At the r2SCAN+rVV10 level, h-BN (P63/mmc) (+4.5% shear strain between [0001] and [1-100]) shows an energy relative to the unstrained cell of 0.333 meV/atom and a shear stress of 0.271 GPa.

At the PET-OMAD-S (machine-learned potential) level, Ni5 Zr1 (#65) (-0.8% uniaxial deformation along [010]) shows an energy relative to the unstrained cell of 0.341 meV/atom and a uniaxial stress, positive in tension of -1.162 GPa.

According to revTPSS, Pt1 S1 (#131) (-0.5% uniaxial deformation along [100]) has an energy relative to the unstrained cell of 0.208 meV/atom and a uniaxial stress, positive in tension of -0.688 GPa.

At the BEEF-vdW level, Al1 In1 O6 W1 (#149) (-1% equibiaxial strain in (10$\bar{1}$0)) shows an energy relative to the unstrained cell of 2.822 meV/atom and a mean in-plane stress, positive in tension of -3.929 GPa.

At the rev-vdW-DF2 level, kesterite-type CZGeS (+1.5% biaxial strain in the (110) plane) shows an energy relative to the unstrained cell of 3.672 meV/atom and a mean in-plane stress, positive in tension of 1.946 GPa.

At the MACE-MPA-0 (machine-learned potential) level, YSc2InN4 (P4/mmm) (+1% biaxial strain in the (001) plane) shows an energy relative to the unstrained cell of 2.917 meV/atom and a mean in-plane stress, positive in tension of 3.590 GPa.

At the PBEsol level, As1 Ba1 O8 P1 Zr1 (#8) (-0.8% equibiaxial strain in (001)) shows an energy relative to the unstrained cell of 0.708 meV/atom and a mean in-plane stress, positive in tension of -0.917 GPa.

According to SevenNet-l3i5 (machine-learned potential), SrOs2O6 (P-31m) (+1.5% biaxial strain in the (0001) plane, other dimensions held) has an energy relative to the unstrained cell of 5.990 meV/atom and a mean in-plane stress, positive in tension of 4.454 GPa.

According to PET-MAD-S 1.6 (machine-learned potential), B20 FeSi (+1% equibiaxial strain in (001)) has an energy relative to the unstrained cell of 2.620 meV/atom and a mean in-plane stress, positive in tension of 3.880 GPa.

At the PBEsol level, Sc3InN4 (I4/mmm) (-1% uniaxial strain along [001]) shows an energy relative to the unstrained cell of 1.178 meV/atom and a uniaxial stress, positive in tension of -3.175 GPa.

According to r2SCAN, Ge1 Si3 (#148) (-0.5% equibiaxial strain in (0001)) has an energy relative to the unstrained cell of 0.613 meV/atom and a mean in-plane stress, positive in tension of -1.036 GPa.

According to rev-vdW-DF2, Cs3 Li2 P2 Rb1 (#6) (-1.5% uniaxial deformation along [100]) has an energy relative to the unstrained cell of 0.214 meV/atom and a uniaxial stress, positive in tension of -0.129 GPa.

At the MACE-MPA-0 (machine-learned potential) level, FeCoNi2 (P4/mmm) (-2% biaxial strain in the (001) plane) shows an energy relative to the unstrained cell of 9.553 meV/atom and a mean in-plane stress, positive in tension of -7.189 GPa.

According to PBEsol, Ag1 Cl5 Li4 (#160) (uniaxially strained by +2% along [1$\bar{1}$00], zero transverse strain) has an energy relative to the unstrained cell of 0.901 meV/atom and a uniaxial stress, positive in tension of 0.678 GPa.

At the r2SCAN level, Zn2OS (I-42d) (-3.6% biaxial strain in the (100) plane, other dimensions held) (remark: doubtful: two programs disagree under PBEsol) shows an energy relative to the unstrained cell of 30.66 meV/atom.

At the PET-OMat-S (machine-learned potential) level, half-Heusler ScAuSn (#216) (-3% uniaxial deformation along [001]) shows an energy relative to the unstrained cell of 4.983 meV/atom and a uniaxial stress, positive in tension of -2.387 GPa.

At the MS1 level, shcherbinaite (V$_2$O$_5$) (+3% equibiaxial strain in (100)) shows an energy relative to the unstrained cell of 6.847 meV/atom and a mean in-plane stress, positive in tension of 2.709 GPa.

According to GAM, In2AlGaAs2Sb2 (Pm) (+3% biaxial strain in the (001) plane) has an energy relative to the unstrained cell of 13.90 meV/atom and a mean in-plane stress, positive in tension of 2.390 GPa.

At the MACE-MPA-0 (machine-learned potential) level, O2 Si1 (#14) (+1.5% equibiaxial strain in (100)) shows an energy relative to the unstrained cell of 1.412 meV/atom and a mean in-plane stress, positive in tension of 0.953 GPa.

At the rev-vdW-DF2 level, S1 Se1 W1 (#164) (-0.8% equibiaxial strain in (0001)) shows an energy relative to the unstrained cell of 2.274 meV/atom and a mean in-plane stress, positive in tension of -2.109 GPa.

At the AM05 level, Be5Pt (F-43m) (-3.6% biaxial strain in the (001) plane, other dimensions held) shows an energy relative to the unstrained cell of 36.38 meV/atom and a mean in-plane stress, positive in tension of -20.06 GPa.

According to LDA, thortveitite (Sc$_2$Si$_2$O$_7$) (+3% equibiaxial strain in (100)) has an energy relative to the unstrained cell of 14.56 meV/atom and a mean in-plane stress, positive in tension of 7.157 GPa.

At the rVV10 level, Ge1 S3 Se3 Zr2 (#156) (-0.75% equibiaxial strain in (10$\bar{1}$0)) shows an energy relative to the unstrained cell of 0.593 meV/atom and a mean in-plane stress, positive in tension of -0.584 GPa.

According to SCAN+rVV10, Br1 H2 I3 Tl2 (#42) (+1% equibiaxial strain in (001)) has an energy relative to the unstrained cell of 0.549 meV/atom and a mean in-plane stress, positive in tension of 0.332 GPa.